{"formula": "BiGaSbO6", "sg": "P-31c", "xc": "r2SCAN", "daylight through a 10 nm film [%]": 70, "width of hyperbolic range [eV]": 0.06, "mean interband ε2 from 800 to 2500 nm": 0.36}
{"formula": "Mg2AgGa2", "sg": "P4/mbm", "xc": "r2SCAN", "daylight through a 10 nm film [%]": 15, "width of hyperbolic range [eV]": 0.00, "mean interband ε2 from 800 to 2500 nm": 27}